First-principles data

gas-phase reaction Y(dmp)3 → Y(dmp)2 + dmp, dmp: 3-dimethylaminopropyl; PBE0-D3(BJ); Y-L bond length in the reactant (L = leaving ligand, bound through C): 2.439 Å; Y-L bond length in the reactant (L = leaving ligand, bound through N): 2.708 Å; total Wiberg-Mayer bond order to the dissociating ligand: 0.84; Bader charge of the leaving ligand in the reactant: -0.70 e; unrelaxed electronic dissociation energy: 392 kJ/mol
gas-phase reaction YCp2(vinyl) → YCp2 + vinyl; PBE0-D3(BJ); Y-L bond length in the reactant (L = leaving ligand, bound through C): 2.321 Å; total Wiberg-Mayer bond order to the dissociating ligand: 0.69; compliance-based force constant of the bond that breaks: 161 N/m; Bader charge of the leaving ligand in the reactant: -0.67 e; unrelaxed electronic dissociation energy: 368 kJ/mol